Computed values

SevenNet-l3i5+D3(BJ) (machine-learned potential) run on TiAs2O6ClF (P3) (remark: doubtful: the cell and its end members may not have kept one structure) finished: mixing energy relative to TiAs2O6F2 and TiAs2O6Cl2 in the P-3 structure = -0.195 meV per atom